S substituting for Al at the Σ3 (111)[1-10] symmetric tilt grain boundary in CsCl-type IrAl, substituting on the most compressed Al site, one solute atom per 0.62 nm² | r2SCAN (remark: not checked against measurements) | ΔE_seg from a substitutional site in bulk IrAl (negative = attractive) -1.89 eV
W_Ir at the IrAl(110)/α-quartz SiO2(0001) coincidence interface with O-terminated SiO2, one impurity atom per 1.27 nm², near-coincidence match of 10:6 surface cells, in-plane rotation 0°, misfit accommodated by straining SiO2 1.4% and -0.6% | RPBE (remark: not checked against measurements; an idealized interface, with no sites tried inside the SiO2; the partner has distorted) | segregation energy at the most stable site, relative to a substitutional site in bulk IrAl (negative = favorable segregation) -2.88 eV